Calculated properties

Crystal & Symmetry & System & Theory & Remark & Result \\
\hline
N_O in low-density a-InGaZnO4 (5.24 g/cm³) & - & O site, first shell in the undefected cell: 2 Ga at 1.86, 1.90 Å + 2 Zn at 2.03, 2.27 Å & HISS & a learned potential made the glass; not checked against measurements, and a related check on crystals missed; a single hole may be bound too weakly; one site in one model; includes a lasting rearrangement of the glass & (+/0) charge transition level below the CBM 2.19 eV; (+/0) charge transition level above the VBM 1.17 eV \\
Si & - & substitutional Cd (CdSi) & DFT-r2SCAN & may be far off, from a poor partition & cadmium Bader net charge at a total defect charge of -1 -0.07 e; cadmium Bader net charge at a total defect charge of -2 -0.11 e \\
gallium zinc oxide (amorphous, 2 Ga per 1 Zn) & - & O atom (bonded to 3 Ga; 3.75 Å from the defect) at interstitial H (charge +1; as a hydroxyl; nearest metals Ga at 2.4 Å, Zn at 2.5 Å, Zn at 2.5 Å, Ga at 2.7 Å and Ga at 2.8 Å) & DFT-r2SCAN & such values missed their lab check; a learned potential made the glass & electric quadrupole coupling constant C_Q of the O-17 nucleus 6.09 MHz; quadrupole asymmetry parameter η 0.13 \\
amorphous In-Ga-Zn oxide (In:Ga:Zn = 1:1:2) & - & H atom (neighbours Ga at 1.61 Å (which has 3 O); nearest O at 2.63 and 2.90 Å) at an O vacancy holding one H (charge 0; as H on metal; the missing O was bonded to 1 In, 1 Ga and 2 Zn; nearest metals Ga at 1.8 Å, Zn at 2.3 Å, In at 2.5 Å, Zn at 2.5 Å and Ga at 3.4 Å) & HSE06 on r2SCAN geometries & not checked against measurements; a learned potential made the glass; this form is never the stable one in HSE06 & ¹H Fermi contact hyperfine coupling 39.9 MHz; smallest-magnitude principal value of the ¹H hyperfine tensor 32.2 MHz; principal hyperfine parameter A_ii of ¹H (second largest in magnitude) 32.8 MHz; principal value of A(¹H) with the largest magnitude 54.7 MHz \\
a-SiOCN containing 11 at.% H (Si40O40N18C10H14 cell) & - & one Xe atom & PBE0-D3(BJ) on r2SCAN+rVV10 geometries & not checked against measurements; the glass is a bond-switching model & permeation energy barrier ΔE_perm (top of the easiest pathway through the glass, with the free gas as zero), median value for 5 cells 2.13 eV; median diffusion barrier over 5 cells (highest point on the lowest-barrier path through the glass, relative to the lowest-energy site) 2.56 eV \\
the product complex of the gas-phase ligand exchange BCl3 + AlH3 → BHCl2 + AlH2Cl & - & singlet & r2SCAN-D4//ωB97X-D3(BJ) & not checked against measurements & enthalpy at 298 K with respect to the infinitely separated reactants -203.8 kJ/mol \\
one excess Tl atom in organosilicate low-k dielectric (SiCOH) with 1/4 of bridges as CH2 & - & defect charge 0, energetically preferred site of each cell, arithmetic mean over cells & r2SCAN+rVV10 on r2SCAN geometries & not checked against measurements; the glass is a bond-switching model & formation energy in the Tl-rich limit (bulk Tl reference) 1.61 eV; solution energy relative to an isolated Tl atom -0.74 eV \\
gaseous Al2(C7H8NO)2(Me)4 (C7H8NO has SMILES CC([O-])c1ccccn1) & - & from the crystal with space group P2/c, 2 formula units per primitive cell, hypothetical packing copied from the Ga analogue & rev-vdW-DF2 & - & dipole moment μ 1.17 D; mean r(Al–N) 2.146 Å; mean r(Al–O) 1.921 Å; mean r(Al–C) 1.994 Å \\
one Zr adatom on freestanding monolayer h-BN with a ring vacancy of six atoms & - & in its most strongly bound position & r2SCAN+rVV10 & - & magnitude of z relative to the sheet midplane 0.00 Å; net Bader charge of Zr 1.58 e; Hirshfeld moment on Zr 1.23 Bohr magnetons; spin moment of the whole cell (N↑ − N↓) 2 Bohr magnetons; shortest Zr-N distance 2.19 Å; shortest Zr-B distance 2.43 Å \\
gaseous tris(dimethylamino)arsine (As(NMe2)3) & - & C atom (bonded to 3 H and N; one of 6 alike), isolated molecule & r2SCAN ΔSCF on r2SCAN+rVV10 geometries & its lab check passed, but lacked some of these elements & C 1s CEBE (vs. vacuum, calibrated to one measured line) 290.90 eV; XPS chemical shift of C 1s vs. C bonded to 4 H in CH4(g) 0.05 eV; C 1s initial-state shift vs. C bound to 4 H in CH4(g) 0.93 eV; screening contribution to the C 1s binding energy shift with respect to C bound to 4 H atoms in gaseous CH4 -0.88 eV \\
single Mo adatom on Pd(1 ML, pseudomorphic)/Ru(0001) & - & - & transition-state theory on RPBE with r2SCAN+rVV10's prefactor & not checked against measurements; functionals disagree on its spin; the added element's arrangement is assumed; only a scale, as the barrier is under 3 kT & per-path rate constant for hopping in the lowest-barrier direction at 25 °C 7.3e+10 s⁻¹; per-path rate constant for hopping in the lowest-barrier direction at 100 °C 1.3e+11 s⁻¹; per-path rate constant for hopping in the lowest-barrier direction at 250 °C 2.5e+11 s⁻¹; per-path rate constant for hopping in the lowest-barrier direction at 400 °C 3.6e+11 s⁻¹ \\
free-standing β-Ga2O3 (100) slab (C2/m phase) with 6 cation layers & - & indexed on a 12.2 × 3.0 × 5.8 Å cell, 2×1 cell, with 1 × (O added as a peroxide) on each face per 35 Å² cell & one-shot HSE06 on r2SCAN+rVV10 orbitals and geometries & this method missed its lab check; the k-mesh can miss a band edge & bulk-referenced ionization potential (average of the two surfaces) 8.80 eV \\
isolated neutral Al–Ga diatomic system & - & collision: head-on, energy: CM frame, electronic state: lowest found & scalar-relativistic CCSD(T) & not checked against measurements & minimum approach distance at an energy of 1000 eV 0.4616 Å; minimum approach distance at an energy of 3000 eV 0.3071 Å \\
amorphous Al2O3 with 7.2 OH/nm² & - & reaction [C5H7O2]* + Mo(PhEt)2 → [C5H7O2]Mo(PhEt)* + PhEt (Mo(PhEt)2 = bis(ethylbenzene)molybdenum) at a full inhibitor layer of acetylacetone (enol) (bound by Hacac + OH* → C5H7O2* + H2O; 3.6 per nm²), less one molecule per cell,, slab cell with a surface area of 1.11 nm² & HSE06-D3(BJ)//r2SCAN+rVV10 & not checked against measurements; one patch of a glass that a learned potential made; the slab has a lower form & ΔE_rxn (separated reactants → adsorbed products) 0.69 eV; reaction energy including product desorption, relative to the separated reactants 1.30 eV \\
ZnO (zinc oxide) & - & N-vacancy pair (NO–VO), charge +2, spin 1/2, about Cs symmetry, nucleus: Zn with 3 O at 1.95 to 1.97 Å and 1 N at 2.06 Å, 2.06 Å from the atom with the most spin, mean of 2 alike & r2SCAN on HSE06 geometries & the isotropic part lacks core polarization & a_iso(⁶⁷Zn) -15.2 MHz; axial hyperfine parameter b(⁶⁷Zn) (where A∥ = a + 2b) 7.56 MHz \\
4H-SiC & #186 & P on the Si site (PSi), 2a site, CN = 4 (C), d_avg = 1.88 Å & r2SCAN with HSE06 band edges & this method missed its lab check & upper limit of the stable charge-state range 1 e; lowest thermodynamically stable charge state 0.00 e \\
aqueous [Ni(C6H5O3)(H2O)4]⁺ & - & octahedral, triplet, ligand bound by 1 carbonyl O and 1 phenolic O; ligand, in any protonation state: maltolate & ωB97M-V/SMD//B3LYP-D4 with no outer waters & - & HOMO energy -8.096 eV; LUMO level (possibly a diffuse orbital) 0.510 eV; continuum solvation energy -285.5 kJ/mol; dipole moment in the center-of-mass frame 6.33 D \\
wurtzite Ga0.75Sc0.25N with Gd on 12.5% of the cation sites & - & stress-free, one quasi-random Ga30Sc12Gd6N48 cell & r2SCAN+rVV10 & - & cell volume divided by the number of cation sites 25.55 Å^3; c/a axial ratio 1.547; average internal structural parameter u 0.3920 \\
isolated neutral Ni–Ag diatomic system & - & pair energy minus the sum of the isolated-atom energies, lowest state found & scalar-relativistic r2SCAN & not checked against measurements & interaction energy at a separation of 1.3 Å 34.08 eV; interaction energy at a separation of 1.4 Å 21.05 eV; interaction energy at a separation of 1.5 Å 12.65 eV; interaction energy at a separation of 1.6 Å 7.245 eV; interaction energy at a separation of 1.8 Å 1.556 eV; interaction energy at a separation of 2 Å -0.746 eV \\
the aqueous reaction HBr + InCl2(NH2)(H2O) → NH3 + InBrCl2(H2O) & - & undissociated molecules at 1 mol/L in pure water, no explicit solvent & DLPNO-CCSD(T)/CBS//B3LYP-D4 plus ωB97M-V/SMD solvation & checked against only a few measurements & ΔG at 25 °C -51.7 kJ/mol \\
layered hexagonal (held flat) AlN & - & stress-free & DFT (LDA) & not checked against measurements & ΔE vs. wurtzite (B4) 181.2 meV per formula unit \\
a-In–Ga–Zn–O with cation ratio In:Ga:Zn = 1:2:1 & - & Zn atom (bonded to 4 O; 3.98 Å from the defect) at interstitial H (charge +1; as a hydroxyl; nearest metals In at 2.7 Å, Ga at 2.9 Å, In at 2.9 Å, Ga at 3.2 Å and Ga at 3.3 Å) & LAK on r2SCAN geometries & such values missed their lab check; a learned potential made the glass; includes a lasting rearrangement of the glass; the sign means little, as η is near 1 & zinc-67 quadrupolar coupling C_Q 13.3 MHz \\
parallel-stacked bilayer MoSe2 in AbA BcB registry & - & stacking order: bottom → top, anions: uppercase, applied field: D/ε0 out of plane, positive direction: up, geometry: fixed, step: top vacuum − bottom vacuum, bare field drop: excluded & r2SCAN+rVV10 & not checked against measurements & electrostatic potential step Δφ at -2 V/nm -2273.9 mV; electrostatic potential step Δφ at -1 V/nm -1161.0 mV; electrostatic potential step Δφ at -0.4 V/nm -493.5 mV; electrostatic potential step Δφ at 0 V/nm -48.4 mV; electrostatic potential step Δφ at 0.4 V/nm 396.7 mV; electrostatic potential step Δφ at 1 V/nm 1064.1 mV \\
the gas-phase dissociation Si2H5Cl⁺ → SiH2Cl + SiH3⁺ & - & parent molecule: chlorodisilane & ωB97M-V//ωB97X-D3(BJ) & not checked against measurements & dissociation energy D_0 1.71 eV \\
ZnCl(ads) on W(110) & - & - & rev-vdW-DF2 & - & q_ads (Bader) -0.41 e; work-function difference between the surface with and without the adsorbate, one adsorbate per 1.14 nm² -0.15 eV; highest adsorbate normal-mode frequency (harmonic approximation) 235 1/cm \\
gas-phase dissociative electron attachment e⁻ + GeMeI → GeI + CH3⁻ & - & - & PBE0-D3(BJ)//ωB97X-D3(BJ) & not checked against measurements & thermodynamic threshold (T = 0 K) 2.64 eV \\
elementary step Ni(CH2CHCH2)* → Ni(CH2CHCH)* + H* on the Ni-terminated (100) surface of δ-Ni2Si (axes b < a < c) & - & - & rev-vdW-DF2 & - & d_TS(C-H), breaking bond 1.80 Å; imaginary frequency of the transition state (magnitude, rigid slab) 767 1/cm; net Bader charge on the adsorbate in the activated complex -0.46 e; ZPVE correction to the forward barrier height -0.15 eV \\
WN(0001)/w-AlN(0001)/WN(0001) junction in short circuit with W termination of both electrodes & - & 8 cation monolayers, NiAs-structured WN epitaxially strained to the film, atomically sharp interfaces, single domain, layers counted from the interface P points away from & r2SCAN+rVV10 & not checked against measurements & mean cation Bader charge q_Bader in cation plane 7 2.40 e; mean cation Bader charge q_Bader in cation plane 8 2.23 e \\
aqueous-phase reaction between Si(OH)3(CH2CH3) and H2O forming CH3(CH3) and Si(OH)4 & - & 1 M undissociated species in pure water, implicit solvent only & r2SCAN-D4/SMD//B3LYP-D4 & checked against only a few measurements & ΔG at 25 °C -111.6 kJ/mol \\
dissociation of adsorbed CH3OH to adsorbed CH3 and OH on Sc/Si-terminated ScSi(010) (c < a < b setting) & - & - & harmonic transition-state theory on RPBE//rev-vdW-DF2 & the program warned about an electronic state & log10 of the forward rate coefficient in s⁻¹ at 200 °C 3.5; log10 of the forward rate coefficient in s⁻¹ at 300 °C 5.1; log10 of the forward rate coefficient in s⁻¹ at 400 °C 6.2; log10 of the reverse rate constant in s⁻¹ at 300 °C, per site at unit coverages -11.6 \\
a-In–Ga–Zn–O with cation ratio In:Ga:Zn = 4:2:3 & - & In atom (bonded to 5 O at 2.07 to 2.19 Å), defect-free, melt-quenched sample 5 & LAK on r2SCAN geometries & such values missed their lab check, which had only other elements; a learned potential made the glass & QCC C_Q for In-115 101 MHz \\
third transition state in the aqueous cleavage of the Ge-Ge bond of Ge(GeH3)(OH)2-GeH3 (a cluster model of germanium) by water & - & 3 further explicit waters, in pure water, associative path; at this point: 2 H transfers & B3LYP-D4/C-PCM & - & distance between the central Ge and the leaving Ge 4.191 Å; imaginary frequency (absolute value) 185 1/cm \\